Calculated properties

Within HSE06, tetragonal Mg2AuInS4 (I-42m, #121) (+2% biaxial strain in the (001) plane) is found to have an electron effective mass of 0.21 electron masses.

orthorhombic In3As2Sb (Immm, #71) (+3% biaxial strain in the (001) plane) was studied in HISS, where its density of states within about 0.2 eV of the Fermi level equals 0.484 states/eV per atom, its energy relative to the unstrained cell equals 12.79 meV/atom and its mean in-plane stress, positive in tension equals 2.376 GPa.

tetragonal NbIrAgAl (P4_2/mmc, #131) (on the lattice of NbIrCuAl) was studied in r²SCAN, where its density of states within about 0.2 eV of the Fermi level equals 0.448 states/eV per atom.

Within rMS-RPBEl, RuZr5N5 (C2/m) is found to have a density of states within about 0.4 eV of the Fermi level of 0.526 states/eV per atom.

trigonal PtNi7Ge4 (P-3m1, #164) was studied in PBEsol, where its density of states within about 0.4 eV of the Fermi level equals 0.539 states/eV per atom.

Within EAM (force field), Fe7Ni5 (Pmm2) is found to have a volume of 11.3 Å³ per atom.

Within PET-OMat-S (machine-learned potential), Na2NiH4 (I4/mmm) is found to have a volume of 9.8 Å³ per atom.

Within PBEsol, Ag2CuAl2 (I4/mmm) is found to have a volume of 15.3 Å³ per atom.

orthorhombic Sr3Zn2Sn2 (Immm, #71) (+3% biaxial strain in the (001) plane) was studied in SevenNet-0 (machine-learned potential), where its energy relative to the unstrained cell equals 9.433 meV/atom and its mean in-plane stress, positive in tension equals 1.617 GPa.

Within LDA, tetragonal ordered Mg4Ag3Al0.5Ga0.5 (I4/mmm, #139) is found to have a density of states within about 0.4 eV of the Fermi level of 0.305 states/eV per atom.

Within PBEsol+SOC, tetragonal TaCo (P4/nmm, #129) is found to have a density of states within about 0.2 eV of the Fermi level of 1.238 states/eV per atom.

Within HSE03, LaCoIn6 (P4/mmm) is found to have a bulk modulus of 65 GPa.

Within PBEsol, rhombohedral ordered Cd0.5Zn0.5Te (R3m, #160) (-1% biaxial strain in the (0001) plane) is found to have a lattice constant a of 4.377 Å, a lattice constant c of 21.96 Å, a density of 5.921 g/cm³, a mean distance to the nearest neighbour of 2.662 Å, a shortest distance from Cd to its first shell of neighbours of 2.755 Å and a longest distance from Cd to its first shell of neighbours of 2.784 Å.

HgBr2 (Cmc21) was studied in r2SCAN+rVV10 (remark: doubtful), where its hole mass (harmonic mean over directions) equals 1.316 m_e.

Within PET-MAD-S 1.6 (machine-learned potential), In6P4AsSb (P3m1) (-2% biaxial strain in the (0001) plane) is found to have an energy relative to the unstrained cell of 8.495 meV/atom and a mean in-plane stress, positive in tension of -2.532 GPa.

tetragonal Hf4PtPd (P4/mmm, #123) (-1.5% biaxial strain in the (001) plane) was studied in MACE-MPA-0 (machine-learned potential), where its energy relative to the unstrained cell equals 3.572 meV/atom and its mean in-plane stress, positive in tension equals -1.809 GPa.

Within r2SCAN+SOC, B2 PbTe (at 3 GPa) is found to have a density of states within about 0.2 eV of the Fermi level of 0.660 states/eV per atom and a mean Fermi velocity of 5.710 10⁵ m/s.

tetragonal Bi2FeScO6 (P4/mmm, #123) (on the lattice of Bi2FeAlO6) was studied in AM05, where its magnetic moment equals 0.13 μB per atom.

Within GFN1-xTB (tight binding), h-BN (-4.5% biaxial strain in the (0001) plane, other dimensions held) is found to have an energy relative to the unstrained cell of 145.0 meV/atom and a mean in-plane stress, positive in tension of -63.35 GPa.

rhombohedral Mg4RhPd2Ag (R-3m, #166) (+3% biaxial strain in the (0001) plane, other dimensions held) was studied in r²SCAN, where its mean distance to the nearest neighbour equals 2.692 Å, its shortest distance from Ag to its first shell of neighbours equals 2.839 Å and its longest distance from Ag to its first shell of neighbours equals 3.209 Å.

tetragonal YLuIn2Al4 (P4/mmm, #123) was studied in OFR2, where its volume equals 20.0 Å³ per atom.

LaGa2 (P6/mmm) was studied in PET-MAD-S 1.6 (machine-learned potential), where its lowest optical phonon at the zone centre (negative if imaginary) equals -68.70 cm⁻¹.

orthorhombic ordered W0.25Mo0.75S1.5Se0.5 (Imm2, #44) (at 2 GPa) was studied in r2SCAN+rVV10, where its hole mass (harmonic mean over directions) equals 0.700 m_e.

Within LAK, Cd3Se2Te (P2/m) (remark: doubtful: it includes the strain energy of another functional's geometry) is found to have a formation energy of -0.53 eV per atom.